Computed values

Calculations on the neutral oxygen vacancy (next to 1 Li and 1 Ru) in cubic Ru₃Ba₄LiO₁₂ (#229) (40-atom cell) with GGA-PBEsol (remark: not the ground state; doubtful: the cells may be in different spin or electronic states, so their differences needn't come from the stated change) yield a density of states within about 0.4 eV of the Fermi level of 0.533 states/eV per atom, a spin polarisation near the Fermi level of 23.12 %, a net spin moment of the cell of 5.238 μB and a largest spin moment on one atom of 0.906 μB.
With GGA-PBEsol, we obtain for a chlorine-on-selenium substitution (site 2 of 2) in rhombohedral GaY₈Se₄S₃ (#166) (1 in 8) a density of states within about 0.4 eV of the Fermi level of 0.376 states/eV per atom.
With optB88-vdW, we obtain for a neutral Sb vacancy in AlSbSe4 (C2/m) (36-atom cell) a density of states within about 0.4 eV of the Fermi level of 0.218 states/eV per atom.
With DFT-LDA, we obtain for a neutral N interstitial in Ag7Al (P-1) (24-atom cell) a density of states within about 0.4 eV of the Fermi level of 0.272 states/eV per atom.
Calculations on a zirconium-on-niobium substitution in tetragonal Al₁₁NbTi₄ (#99) (1 in 4) with MS1 yield a density of states within about 0.4 eV of the Fermi level of 0.403 states/eV per atom.
Calculations on the neutral silicon vacancy (site 3 of 5) in monoclinic SnSi₅C₄Ge₂ (#6) (24-atom cell) with vdW-DF-cx yield a density of states within about 0.4 eV of the Fermi level of 0.133 states/eV per atom.
With GGA-PBEsol, we obtain for a chlorine-on-fluorine substitution in cubic CuKF₃ (#221) (16.7% Cl) a density of states within about 0.4 eV of the Fermi level of 0.312 states/eV per atom.
Calculations on Hf3NbO (R-3m) with GGA-PBEsol yield a density of states within about 0.4 eV of the Fermi level of 0.701 states/eV per atom.
With GGA-PBEsol, we obtain for neutral carbon at an interstitial site in tetragonal SnAg₂Au₉ (#123) (24-atom cell) a density of states within about 0.4 eV of the Fermi level of 0.320 states/eV per atom.
Calculations on a gold-on-zinc substitution in hexagonal Zn₃Pd₂Sc (#191) (1 in 18) with r2SCAN+SOC yield a density of states within about 0.4 eV of the Fermi level of 0.507 states/eV per atom.
With r²SCAN, we obtain for a sodium-on-iron substitution in alpha-FeSi₂ (5.56% Na) a density of states within about 0.4 eV of the Fermi level of 0.389 states/eV per atom.
Calculations on a neutral silver-on-indium antisite defect (9-fold site) in gamma-brass In₄Ag₉ (52-atom cell) with r²SCAN yield a density of states within about 0.4 eV of the Fermi level of 0.205 states/eV per atom.